{"formula": "fluorite-type BaF2", "case": "point defect Li_i⁰, 24 atoms per supercell", "xc": "PBEsol+D3", "remark": "doubtful", "net magnetic moment of the simulation cell (spin only) [μ_B]": 0.001, "highest spin magnetic moment among all atomic sites [μ_B]": 0.000}
{"formula": "Li2CrO4", "sg": "Cmcm", "case": "point defect Vac_O⁰ (2-fold site), 28 atoms per supercell", "xc": "DFT-PBEsol", "net magnetic moment of the simulation cell (spin only) [μ_B]": 2, "highest spin magnetic moment among all atomic sites [μ_B]": 0.941}
{"formula": "CoCu(11-20)", "sg": "P-6m2", "case": "4.9-Å-thick slab", "xc": "DFT-PBEsol", "surface energy σ [J/m^2]": 2.33}
{"formula": "NaLiTi2O4", "sg": "C2/m", "case": "(010) surface, 4.4 Å film", "xc": "DFT-PBEsol", "mean nearest-neighbor separation [angstrom]": 1.977, "film thickness t from the outermost nuclear positions [angstrom]": 3.488, "shortest interatomic distance [angstrom]": 1.883}
{"formula": "SnGeS4", "sg": "I41/a", "case": "Sb substituting for Ge, 1 in 10", "xc": "PBE+D3(BJ)", "substitution energy [eV]": 1.49}
{"formula": "In3PAsSb", "sg": "P3m1", "xc": "MACE-MPA-0 (machine-learned potential)", "remark": "without LO-TO splitting", "highest-frequency Γ mode without LO–TO splitting [cm^-1]": 293}
{"formula": "ordered Sn0.25Ge0.5Si0.25O2", "sg": "Pm", "xc": "MACE-MPA-0+D3(BJ) (machine-learned potential)", "Hill-averaged shear modulus GH [GPa]": 131.0, "VRH Young's modulus [GPa]": 328.8, "ν_VRH": 0.255, "polycrystalline longitudinal elastic wave velocity vl [km s⁻¹]": 8.197, "transverse elastic wave velocity in the polycrystal [km s⁻¹]": 4.703, "Debye temperature from elastic constants [K]": 726.5}
{"formula": "ordered In0.75Ga0.25Se0.75S0.25", "sg": "P3m1", "case": "point defect Sb_Se (site 2 of 3), site fraction 1/12", "xc": "MACE-MPA-0+D3(BJ) (machine-learned potential)", "substitution energy [eV]": 1.47}
{"formula": "half-Heusler MgAgSb(110)", "case": "4.6-Å-thick slab", "xc": "PBE+D3(BJ)", "remark": "doubtful: it includes the strain energy of another functional's geometry", "surface energy σ [J/m^2]": 0.94}
{"formula": "ordered PbZr0.5Ti0.5O3", "sg": "Pmm2", "case": "point defect Vac_O⁰ (next to 1 Ti and 1 Zr), 30 atoms per supercell", "xc": "PBE0", "theoretical ε(lowest unoccupied) − ε(highest occupied) [eV]": 2.396}
{"formula": "hexagonal Na3Sb", "sg": "P63/mmc", "case": "(0001) surface, 14.3 Å film", "xc": "DFT (r2SCAN)", "EA [eV]": 1.86, "experiment": "Na3Sb (P63/mmc): electron affinity = 2.1 eV"}
{"formula": "WSiC2", "sg": "P63mc", "case": "neutral Si-on-C antisite (3-fold site), 32-atom cell, from the pure elements", "xc": "DFT-PBEsol", "remark": "doubtful: it includes the strain energy of another functional's geometry", "defect formation enthalpy ΔHf [eV]": 2.37}
{"formula": "Ta2VMn3Sn2", "sg": "Amm2", "xc": "PET-OMat-S (machine-learned potential)", "transverse elastic wave velocity in the polycrystal [km s⁻¹]": 1.934, "Debye temperature from elastic constants [K]": 253.8}
{"formula": "ordered Mg0.2Zn0.8O", "sg": "I-4", "xc": "MACE-MPA-0 (machine-learned potential)", "volume per atom [Å3/atom]": 12.4}
{"formula": "Li2Te", "case": "slab model of the (111) surface, roughly 11 angstroms thick", "xc": "DFT-PBE", "EA [eV]": 1.72}
{"formula": "WMoCuAl5", "sg": "P4/mmm", "case": "point defect Mn_W, site fraction 1/4", "xc": "optB86b-vdW", "mean density of states in a window of roughly ±0.4 eV centred on EF [states/eV per atom]": 0.225, "spin polarisation near the Fermi level [%]": 4.73, "net magnetic moment of the simulation cell (spin only) [μ_B]": 1.247, "highest spin magnetic moment among all atomic sites [μ_B]": 1.685}